GGA-PBEsol predicts that a (100) slab of Ca1 Fe1 Ge2 Ir1 (I-4m2) (4.1-Å-thick slab) has a surface energy per unit area of 1.43 J m-2.